First-principles data

Compound  Space group  System  Theory  Remark  Result  experimental value
TaW2N3  R32  +3% (0001) biaxial strain, out-of-plane dimension fixed  DFT-PBE  -  density of states within about 0.2 eV of the Fermi energy 0.514 states/eV per atom; E_strain 45.00 meV per atom; average in-plane normal stress (+ tensile, − compressive) 20.97 GPa  -
Ti2PdZn  P4/mmm  -1% biaxial strain in the (001) plane  AM05  -  density of states within about 0.2 eV of the Fermi energy 1.037 states/eV per atom; average vF 2.606 10⁵ m/s  -
Hf2Zr2N3  R3m  (10-10) biaxial strain, ε = -1.5%  DFT-PBE  -  density of states within about 0.2 eV of the Fermi energy 0.544 states/eV per atom; E_strain 5.682 meV per atom; average in-plane normal stress (+ tensile, − compressive) -5.905 GPa  -
ZrNiAl-type YPdAl  -  -  DFT (LDA)  -  density of states within about 0.2 eV of the Fermi energy 0.703 states/eV per atom  -
TaMo2CN2  Cm  (100) biaxial strain, ε = -1.6%  DFT-PBEsol  -  density of states within about 0.2 eV of the Fermi energy 0.291 states/eV per atom; E_strain 13.30 meV per atom; average in-plane normal stress (+ tensile, − compressive) -13.04 GPa  -
TaAl  P4/mmm  -  vdW-DF-cx  -  density of states within about 0.2 eV of the Fermi energy 0.377 states/eV per atom; average vF 5.692 10⁵ m/s  -
LuScTe2  R-3m  -  DFT-PBEsol  -  density of states within about 0.2 eV of the Fermi energy 0.659 states/eV per atom; average vF 5.569 10⁵ m/s  -
NbW2Mo  Imm2  +1.8% shear, axes [001] and [100]  DFT-PBE  -  density of states within about 0.2 eV of the Fermi energy 0.428 states/eV per atom; E_strain 1.800 meV per atom; σ_shear 1.889 GPa  -
MnFePd2  P4/mmm  -  DFT-PBEsol  not the ground state  density of states within about 0.2 eV of the Fermi energy 1.067 states/eV per atom; average vF 3.095 10⁵ m/s; spin polarization near EF -66.24 %; maximum site-projected spin moment 3.614 Bohr magnetons  -
Mo  Im-3m  -  r2SCAN+D3(BJ)  -  density of states within about 0.2 eV of the Fermi energy 0.559 states/eV per atom; average vF 8.506 10⁵ m/s; Hill shear modulus 133.3 GPa; Young's modulus (Voigt–Reuss–Hill average) 345.3 GPa; c11 511.8 GPa; c12 166.3 GPa  shear modulus 119.49 GPa (298 K), Young's modulus 331 GPa (298 K), C11 465 GPa (bcc, single crystal), C12 176 GPa (bcc)
Ag  R-3m  uniaxial strain ∥ [1-100]: +3%  DFT-PBEsol  -  density of states within about 0.2 eV of the Fermi energy 0.276 states/eV per atom; average vF 13.14 10⁵ m/s; σ_uniaxial (tensile > 0) 2.811 GPa  -
TaCo2  Fd-3m  +1% biaxial strain in the (111) plane, other dimensions held  DFT-PBEsol  -  density of states within about 0.2 eV of the Fermi energy 1.371 states/eV per atom; spin polarization near EF -21.81 %; maximum site-projected spin moment 0.414 Bohr magnetons; E_strain 3.838 meV per atom  -
NiAl3  P-6m2  -  DFT-PBEsol  -  density of states within about 0.2 eV of the Fermi energy 0.406 states/eV per atom  -
NbWS3Te  P3m1  -3% biaxial strain in the (0001) plane  PBE+D3(BJ)  -  density of states within about 0.2 eV of the Fermi energy 0.328 states/eV per atom; average in-plane normal stress (+ tensile, − compressive) -6.375 GPa  -
CuInO2  P4mm  external pressure of 6 GPa  DFT-r2SCAN  -  density of states within about 0.2 eV of the Fermi energy 0.262 states/eV per atom; average vF 6.138 10⁵ m/s  -
PtCuAl4  Cmmm  -  WC  -  density of states within about 0.2 eV of the Fermi energy 0.329 states/eV per atom  -